Simulation summary

Task: estimate the MEAM (force field) result for Pt2Cu3 (space group R-3m) (-1.2% biaxial strain in the (0001) plane) (remark: without LO-TO splitting).
Answer: highest zone-center phonon 186 cm⁻¹

Q: What does PBEsol give for ordered Sc2Se1.5S0.5Te (space group C2) (-1% (010) biaxial strain) (remark: without LO-TO splitting)?
A: The highest zone-center phonon is 298 cm⁻¹.

Q: What does PET-MAD-S 1.6 (machine-learned potential) give for SnLiCsBr4Cl2 (space group C2) (-3% (001) biaxial strain) (remark: without LO-TO splitting)?
A: The highest zone-center phonon is 304 cm⁻¹.

Q: What does PBEsol give for BaVNiP2 (space group I-4m2) (remark: without LO-TO splitting)?
A: The highest zone-center phonon is 419 cm⁻¹.

Task: estimate the AM05 result for Zr2Si (space group I4/mcm) (+1.6% (001) biaxial strain) (remark: without LO-TO splitting).
Answer: highest zone-center phonon 332 cm⁻¹

Q: What does PET-OMat-S (machine-learned potential) give for Ni3Y2P4 (space group P-4m2) (remark: without LO-TO splitting)?
A: The highest zone-center phonon is 394 cm⁻¹.

Task: estimate the r²SCAN result for KMgSbCl6 (space group P312) (remark: without LO-TO splitting).
Answer: highest zone-center phonon 290 cm⁻¹

Task: estimate the PET-OMat-S (machine-learned potential) result for ordered Cd0.125Hg0.5Zn0.375Se (space group R3m) (remark: without LO-TO splitting).
Answer: highest zone-center phonon 208 cm⁻¹

Q: What does r²SCAN+rVV10 give for Mo3TiSe2Te6 (space group P3m1) (remark: without LO-TO splitting)?
A: The highest zone-center phonon is 326 cm⁻¹.

Q: What does MACE-MPA-0 (machine-learned potential) give for Al5NP3As (space group R3m) (remark: without LO-TO splitting)?
A: The highest zone-center phonon is 669 cm⁻¹.

Q: What does r²SCAN give for PbCs2BrI3 (space group Immm) (+1.6% (001) biaxial strain) (remark: without LO-TO splitting)?
A: The highest zone-center phonon is 92 cm⁻¹.

Q: What does HSE06 give for AlNi3 (space group Fm-3m) (remark: without LO-TO splitting)?
A: The highest zone-center phonon is 322 cm⁻¹.

Q: What does BEEF-vdW give for In3AuAs2Te2 (space group P-4m2) (strained +6.75% in shear between [110] and [001]) (remark: without LO-TO splitting)?
A: The highest zone-center phonon is 196 cm⁻¹.

Task: estimate the PBEsol result for ordered Zn0.75Cd0.25S0.25Se0.5Te0.25 (space group P1) (-0.8% uniaxial deformation along [001]) (remark: without LO-TO splitting).
Answer: highest zone-center phonon 293 cm⁻¹

Q: What does PBEsol give for Al2PAsO8 (space group Cmmm) (strained +2.4% in shear between [001] and [100]) (remark: without LO-TO splitting)?
A: The highest zone-center phonon is 865 cm⁻¹.

Q: What does r²SCAN+D3(BJ)-ATM give for CaNaAt3 (space group P63/mmc) (remark: without LO-TO splitting)?
A: The highest zone-center phonon is 234 cm⁻¹.